{"formula": "intermetallic LaCuZn₃", "sg": "Cmcm", "xc": "DFT (r2SCAN)", "unsigned quadrupole coupling constant (QCC) of Cu [MHz]": 22.9, "highest Cu NQR frequency [MHz]": 11.5}
{"formula": "Cu₂BaSiSeS₃", "sg": "P1", "xc": "DFT (r2SCAN)", "hole eff. mass (8° from bc-plane normal) [m0]": 0.74, "hole effective mass at 6° from the b axis [m0]": 2.1, "m_h* (12° from c*) [m0]": 4.0}